Cu3NiSi4Y4 (space group Pm) was studied in r2SCAN, where its ΔHf equals -0.73 eV atom⁻¹. Within r2SCAN+rVV10, stannous chlorofluoride (space group P212121) is found to have a ΔHf of -1.84 eV atom⁻¹. Within r2SCAN, BiLaO2Se (space group Amm2) (spin polarisation off) is found to have a ΔHf of -2.20 eV atom⁻¹. Within r2SCAN, Mg2PRh (space group P63/mmc) is found to have a ΔHf of -0.39 eV atom⁻¹. Within r2SCAN, NbO3Ra (space group Pm-3m) is found to have a ΔHf of -3.01 eV atom⁻¹. BaBi2Sb2Sn2 (space group R-3m) was studied in r2SCAN+rVV10, where its ΔHf equals -0.38 eV atom⁻¹. AuCaGe (space group P63/mmc) was studied in r2SCAN, where its ΔHf equals -0.72 eV atom⁻¹. Within r2SCAN+D4, GaISe (space group P3m1) is found to have a ΔHf of -0.60 eV atom⁻¹.